Simulation summary

| Crystal | Case | Theory | HOMO level [eV] | ε_LUMO (orbital may be diffuse) [eV] | Continuum solvation free energy ΔG_solv [kJ/mol] | Dipole moment relative to the centre of mass [D] |
|---|---|---|---|---|---|---|
| [Bi(C2H7O7P2)(H2O)7]2+ (solvent: water) | dodecahedral, singlet, ligand bound by 1 phosphoryl O, protonated at alcohol O and phosphoryl O ×3; ligand, in any protonation state: 1-hydroxyethane-1,1-diphosphonate | ωB97M-V/SMD//B3LYP-D4 with no outer waters | -10.402 | 0.481 | -896.6 | 13.77 |